DFT results

a free-standing (-111) film of 6 cation layers cut from monoclinic (P21/c) ZrO2, bare, doped with 1 Ce for Zr per 44 Å² cell, dopants in the outermost cation layer
functional: r2SCAN on r2SCAN+rVV10 geometries
remark: the same calculation in r2SCAN+rVV10 missed its lab check
E_seg(Ce) vs. slab center, negative means segregation is favored: -0.936 eV per Ce

m-HfO2 (001) slab in vacuum (P21/c, 6 cation layers), 1 Ce_Hf in a bare 2×1 cell of 53 Å², dopants in the first subsurface cation layer
functional: PBEsol on r2SCAN+rVV10 geometries
remark: the same calculation in r2SCAN+rVV10 missed its lab check
E_seg(Ce) vs. slab center, negative means segregation is favored: -0.122 eV per Ce